Computed values

Task: estimate the HSE06 result for neutral V_{C} in Hf2CSn in No. 166 (calculated in a cell of 28 atoms) (remark: doubtful: the average over energy may be far from the value at the Fermi level itself, and can even change the other way).
Answer: density of states within about 0.4 eV of the Fermi level 0.349 states/eV per atom